Calculated properties

NbTaSi₃C₅ [#156] was studied in mBEEF, where its atomic volume equals 11.8 Å³ per atom.
MgMoAu2 [P4/mmm] was studied in WC (remark: doubtful), where its density of electronic states g(E) within roughly 0.2 eV on either side of the Fermi level equals 0.520 states/eV per atom.
Within HSE06+D3(BJ), La3H2FCl6 [Cm] is found to have a heat of formation of -2.49 eV atom⁻¹.
Within DFT-PBEsol, Sn2Si7C [R3m] (remark: without LO-TO splitting) is found to have a highest-frequency Γ mode without LO–TO splitting of 715 cm⁻¹.
ZrLiNO [#59] was studied in DFT-PBEsol, where its mean clamped-ion dielectric constant equals 6.631 and its directionally averaged long-wavelength refractive index equals 2.575.
ordered Ga₀.₅Al₀.₅Se [#62] was studied in PET-OMat-S (machine-learned potential), where its lowest ω_opt(Γ) (< 0 if imaginary) equals 24.76 cm⁻¹, its orientation-averaged phonon thermal conductivity at room temperature equals 1.234 W m-1 K-1 and its average lattice thermal conductivity of the isotopically pure crystal at room temperature equals 1.242 W m-1 K-1.
AlSrB₂O₆ [#148] was studied in hybrid DFT (HSE06) (remark: without LO-TO splitting), where its highest-frequency Γ mode without LO–TO splitting equals 1282 cm⁻¹.
Within r2SCAN+rVV10, In2MnZnF6 [Fm-3m] (+2% biaxial strain in the (110) plane, other dimensions held) is found to have a maximum site-projected spin moment of 4.442 Bohr magnetons, an elastic strain energy of 6.121 meV atom⁻¹ and a mean biaxial stress (tension positive) of 3.225 GPa.
KBa2AgBr6 [R3] was studied in r2SCAN+SOC, where its calculated direct gap Eg,dir equals 3.740 eV.
GaLaOSe₂ [#39] was studied in DFT-PBEsol, where its volumetric mass density equals 6.063 g cm⁻³, its average nearest-neighbor distance equals 2.361 Å, its lattice parameter a equals 12.53 Å, its unit cell dimension b equals 5.717 Å, its lattice parameter c equals 5.852 Å and its ⟨d⟩ from the Ga site to its 6 NNs equals 2.737 Å.
Within hybrid DFT (HSE06), Ru₃Nb₂La [#123] (+1.6% biaxial strain in the (100) plane) is found to have a lowest ω_opt(Γ) (< 0 if imaginary) of 59.90 cm⁻¹.
Within DFT (r2SCAN), AlBN₂ [#115] (at 10 GPa) is found to have a lattice parameter a of 2.767 Å, a lattice parameter c of 4.073 Å, a volumetric mass density of 3.504 g cm⁻³, an average nearest-neighbor distance of 1.676 Å, a shortest center-to-vertex distance in the B coordination polyhedron of 1.629 Å and a longest center-to-vertex distance in the B coordination polyhedron of 1.629 Å.
Within CAM-B3LYP, ordered CsLiS₀.₅Se₀.₅ [#99] is found to have an atomic volume of 28.1 Å³ per atom.
ScBaSiF [#129] (+1.5% biaxial strain in the (100) plane, other dimensions held) was studied in HISS, where its calculated direct gap Eg,dir equals 1.583 eV, its elastic strain energy equals 3.638 meV atom⁻¹ and its mean biaxial stress (tension positive) equals 1.500 GPa.
stannite Cu2CdSnSe4 [I-42m] was studied in BLYP+D3 (remark: without LO-TO splitting), where its highest-frequency Γ mode without LO–TO splitting equals 231 cm⁻¹.
Within WC, Be4IrTl [F-43m] is found to have a density of electronic states g(E) within roughly 0.2 eV on either side of the Fermi level of 0.182 states/eV per atom.